Simulation summary

NaBrF2 in R-3m, at 10 GPa
functional: SCAN+rVV10
hole mass (harmonic mean over directions): 0.854 m_e

Sn4GeTe5 in I4, +2% biaxial strain in the (001) plane
functional: r²SCAN
hole mass (harmonic mean over directions): 0.136 m_e
energy relative to the unstrained cell: 8.823 meV/atom
mean in-plane stress, positive in tension: 2.185 GPa

K2SiS3 in C2/m
functional: TPSS
remark: doubtful
hole mass (harmonic mean over directions): 2.403 m_e

C8H6N2S6 in P21/c, at 1.5 GPa
functional: TASK
hole mass (harmonic mean over directions): 1.051 m_e

tetragonal double perovskite Cs2AgAuCl6, +2.4% uniaxial strain along [001]
functional: GGA-PBEsol
hole mass (harmonic mean over directions): 0.334 m_e
energy relative to the unstrained cell: 1.176 meV/atom
uniaxial stress, positive in tension: 0.626 GPa

Na2Se in Pn-3m, on the lattice of Ag2Se
functional: r²SCAN
hole mass (harmonic mean over directions): 0.895 m_e
elastic constant C11: 28.24 GPa
elastic constant C12: 48.69 GPa
elastic constant C44: -9.15 GPa

Ge2C3 in C2/m, on the lattice of Si2C3
functional: GFN1-xTB (tight binding)
hole mass (harmonic mean over directions): 0.353 m_e

Pb3Ti2SnO9 in Cm, -3% uniaxial strain along [001]
functional: r²SCAN
hole mass (harmonic mean over directions): 0.647 m_e
energy relative to the unstrained cell: 8.865 meV/atom
uniaxial stress, positive in tension: -7.048 GPa

RaPbCl6 in R-3, on the lattice of RaSnCl6
functional: r²SCAN
remark: doubtful
hole mass (harmonic mean over directions): 2.055 m_e

RbK2Cu3P2 in R-3m
functional: r²SCAN
hole mass (harmonic mean over directions): 0.839 m_e
shear modulus (Hill average): 14.99 GPa
Young's modulus (Hill average): 38.45 GPa
elastic constant C11: 48.04 GPa
elastic constant C12: 14.20 GPa

AgGaSe2O8 in C2/m, +3.6% uniaxial strain along [001]
functional: DFT-LDA
remark: doubtful
hole mass (harmonic mean over directions): 3.304 m_e

K2SCl4Br2 in I4/mmm
functional: GGA-PBEsol
hole mass (harmonic mean over directions): 1.284 m_e

MgZn5S4Se2 in P3m1, at 2 GPa
functional: GGA-PBEsol
hole mass (harmonic mean over directions): 0.395 m_e

MgB4 in Pnma, -1.2% biaxial strain in the (100) plane
functional: r²SCAN
hole mass (harmonic mean over directions): 0.200 m_e
energy relative to the unstrained cell: 3.103 meV/atom
mean in-plane stress, positive in tension: -4.635 GPa

C3F5AuClN in P21/m
functional: rVV10
remark: doubtful
hole mass (harmonic mean over directions): 2.041 m_e

C6H16Ga2Cl4N2 in P-1
functional: rVV10
hole mass (harmonic mean over directions): 2.396 m_e

Cd3MgSe4 in R3m
functional: BEEF-vdW
hole mass (harmonic mean over directions): 0.251 m_e

MgCd4Zn2Te7 in Imm2, -1% uniaxial strain along [100]
functional: r²SCAN
hole mass (harmonic mean over directions): 0.274 m_e
energy relative to the unstrained cell: 0.538 meV/atom
uniaxial stress, positive in tension: -0.466 GPa

C10H6Tl2F4N4 in C2/m
functional: GLLB-SC
remark: doubtful
hole mass (harmonic mean over directions): 2.890 m_e

MgBeMn2Te4 in Cm
functional: GGA-PBEsol
remark: doubtful
hole mass (harmonic mean over directions): 0.920 m_e

C5H5BO4 in P21/c, -1.2% biaxial strain in the (001) plane
functional: r2SCAN+D3(BJ)-ATM
hole mass (harmonic mean over directions): 2.308 m_e
energy relative to the unstrained cell: 0.286 meV/atom
mean in-plane stress, positive in tension: -0.446 GPa

GdY3Ga4O12 in Pm
functional: r²SCAN
hole mass (harmonic mean over directions): 1.253 m_e
largest spin moment on one atom: 6.920 μB

Al2Se5 in C2/m
functional: rev-vdW-DF2
hole mass (harmonic mean over directions): 0.784 m_e

Ca3SnO5 in I4/mcm
functional: rev-vdW-DF2
hole mass (harmonic mean over directions): 1.931 m_e